V2In in No. 139 was studied in PET-OMat-S (machine-learned potential), where its shear modulus (Hill average) equals 78.83 GPa, its Young's modulus (Hill average) equals 195.9 GPa, its Poisson's ratio (Hill average) equals 0.242, its longitudinal speed of sound in a polycrystal equals 5.605 km/s, its transverse speed of sound in a polycrystal equals 3.268 km/s and its elastic Debye temperature equals 426.1 K.
Within PET-OMAD-S (machine-learned potential), CaCuZnAl in No. 160 is found to have a shear modulus (Hill average) of 33.46 GPa, a Young's modulus (Hill average) of 82.86 GPa, an elastic constant C11 of 147.2 GPa, an elastic constant C12 of 43.09 GPa, an elastic constant C13 of 17.67 GPa and an elastic constant C33 of 67.37 GPa.
Ba5Mg4Ga in No. 123 was studied in DFT-PBEsol, where its shear modulus (Hill average) equals 11.68 GPa, its Young's modulus (Hill average) equals 29.17 GPa, its elastic constant C11 equals 26.27 GPa, its elastic constant C12 equals 14.82 GPa, its elastic constant C13 equals 16.49 GPa and its elastic constant C33 equals 26.30 GPa.
HfPt3S8 in No. 12 was studied in MACE-MPA-0+D3(BJ) (machine-learned potential), where its shear modulus (Hill average) equals 18.99 GPa, its Young's modulus (Hill average) equals 50.87 GPa and its Poisson's ratio (Hill average) equals 0.339.
In2Ga3P2Sb3 in No. 8 was studied in PET-OMat-S+D3(BJ) (machine-learned potential), where its shear modulus (Hill average) equals 28.55 GPa, its Young's modulus (Hill average) equals 72.92 GPa, its Poisson's ratio (Hill average) equals 0.277, its Vickers hardness (empirical estimate) equals 4.311 GPa, its longitudinal speed of sound in a polycrystal equals 4.182 km/s and its transverse speed of sound in a polycrystal equals 2.322 km/s.
MgSc2Pt2 in P4/mbm was studied in PET-OMAD-S (machine-learned potential), where its shear modulus (Hill average) equals 34.95 GPa, its Young's modulus (Hill average) equals 94.70 GPa, its elastic constant C11 equals 147.4 GPa, its elastic constant C12 equals 89.99 GPa, its elastic constant C13 equals 93.98 GPa and its elastic constant C33 equals 129.2 GPa.
Within PET-OMAD-S (machine-learned potential), SrCuBi in P-6m2 is found to have a shear modulus (Hill average) of 25.06 GPa, a Young's modulus (Hill average) of 62.71 GPa, an elastic constant C11 of 100.0 GPa, an elastic constant C12 of 35.74 GPa, an elastic constant C13 of 18.95 GPa and an elastic constant C33 of 54.13 GPa.
CsRbMgMnF6 in No. 47 was studied in DFT-r2SCAN, where its shear modulus (Hill average) equals 40.03 GPa, its Young's modulus (Hill average) equals 101.8 GPa, its largest spin moment on one atom equals 4.624 μB, its energy of mixing from Rb2MgMnF6 and Cs2MgMnF6 in the P4/mmm structure equals 2.063 meV/atom, its Poisson's ratio (Hill average) equals 0.271 and its longitudinal speed of sound in a polycrystal equals 5.251 km/s.
Within PET-OMAD-S (machine-learned potential), ScZr2Bi in No. 63 is found to have a shear modulus (Hill average) of 30.26 GPa, a Young's modulus (Hill average) of 80.22 GPa, a Poisson's ratio (Hill average) of 0.326, a longitudinal speed of sound in a polycrystal of 3.891 km/s, a transverse speed of sound in a polycrystal of 1.979 km/s and an elastic Debye temperature of 230.7 K.
Pd6AgBi in P4/mmm was studied in PET-OMat-S (machine-learned potential), where its shear modulus (Hill average) equals 31.49 GPa, its Young's modulus (Hill average) equals 87.54 GPa, its elastic constant C11 equals 194.8 GPa, its elastic constant C12 equals 83.34 GPa, its elastic constant C13 equals 120.3 GPa and its elastic constant C33 equals 156.5 GPa.
Sc5Al3N8 in No. 47 was studied in DFT-PBEsol, where its shear modulus (Hill average) equals 164.9 GPa, its Young's modulus (Hill average) equals 397.9 GPa and its Poisson's ratio (Hill average) equals 0.207.
GaAl3As2PBi in No. 8 was studied in GFN1-xTB (tight binding), where its shear modulus (Hill average) equals 21.43 GPa, its Young's modulus (Hill average) equals 56.56 GPa, its highest zone-centre vibration of the computed cell equals 338.0 cm⁻¹, its energy of mixing from GaAl3P3Bi and GaAl3As3Bi in the R3m structure equals -10.26 meV/atom, its Poisson's ratio (Hill average) equals 0.320 and its longitudinal speed of sound in a polycrystal equals 4.277 km/s.
Within PET-OMat-S (machine-learned potential), Ti2NbFe in No. 65 is found to have a shear modulus (Hill average) of 56.24 GPa, a Young's modulus (Hill average) of 150.1 GPa, a Poisson's ratio (Hill average) of 0.335, a longitudinal speed of sound in a polycrystal of 5.847 km/s, a transverse speed of sound in a polycrystal of 2.914 km/s and an elastic Debye temperature of 391.9 K.
Within DFT-PBEsol, ScSiGeTaO8 in No. 119 is found to have a shear modulus (Hill average) of 97.24 GPa, a Young's modulus (Hill average) of 254.3 GPa, an elastic constant C11 of 383.8 GPa, an elastic constant C12 of 89.47 GPa, an elastic constant C13 of 149.2 GPa and an elastic constant C33 of 464.6 GPa.
Within MEAM (force field), MoPd3 in No. 139 is found to have a shear modulus (Hill average) of 60.23 GPa, a Young's modulus (Hill average) of 165.2 GPa, an elastic constant C11 of 262.1 GPa, an elastic constant C12 of 186.6 GPa, an elastic constant C13 of 194.1 GPa and an elastic constant C33 of 254.4 GPa.
Within MACE-MPA-0+D3(BJ) (machine-learned potential), AlIn2Se3 in No. 1 is found to have a shear modulus (Hill average) of 14.30 GPa, a Young's modulus (Hill average) of 35.81 GPa and a Poisson's ratio (Hill average) of 0.252.